DFT results

We ran optB88-vdW on S₇Y₂Zr₂ (C2/m) (remark: doubtful) and found that its conduction-band effective mass is 1.54 mₑ.
We ran WC on Co₅Mn₂Pt (P4mm) and found that its magnetic moment is 1.91 Bohr magnetons per atom.
We ran hybrid DFT (HSE06) on HfO₄Si (Cmmm) and found that its conduction-band effective mass is 0.54 mₑ.
When Al₂CFe₂La₂ (C2/m) is calculated with DFT (r2SCAN), the heat of formation is -0.20 eV atom⁻¹.
We ran DFT (LDA) on Cs2H2Te (C2/c) and found that its conduction-band effective mass is 0.57 mₑ.
When Sc₂Se₂Te (Immm) (+0.5% biaxial strain in the (001) plane) is calculated with DFT (LDA) (remark: doubtful: the gap is so narrow that the bands may be inverted), the reciprocal of the direction-averaged inverse hole effective mass is 0.200 mₑ.
We ran DFT (LDA) on AsMnTi (P6̄2m) (spins 120° order) and found that its max. atomic spin moment ms is 0.953 Bohr magnetons and its ΔE vs. the calculation with initially parallel spins is -22.45 meV per Mn atom.
When C₉H₈INO₂S (P1̄) (at 3 GPa) is calculated with DFT (r2SCAN), the calculated energy gap is 2.64 eV.
As measured, N2 (solid) at ambient pressure has a refractive index of 1.22 (at 488 nm, 60 K). When N (C222₁) (at 1 GPa) is calculated with HSE06+BSE, the exciton binding energy (lowest direct state) is 5.883 eV, the energy of the first bright exciton is 7.643 eV, the strong-absorption edge at α = 10 × 10⁴ cm⁻¹ is 7.584 eV, the reflectance (589 nm) is 3.379 % and the index of refraction at 589 nm is 1.450.
When Hf₃PtSe₈ (P1) (-3% biaxial strain in the (001) plane, other dimensions held) is calculated with HSE06+D3, the calculated energy gap is 0.78 eV.
When AuO₂Sb (R3̄m) is calculated with MACE-MPA-0 (machine-learned potential), the heat of formation is -0.74 eV atom⁻¹.
We ran DFT (r2SCAN) on Ba3SrMg4 (P4/mmm) (+3% uniaxial strain along [001], other dimensions held) and found that its average nearest-neighbor distance is 3.760 angstrom, its smallest first-neighbour distance of barium is 3.817 angstrom and its distance from Ba to its farthest first-shell neighbor is 4.510 angstrom.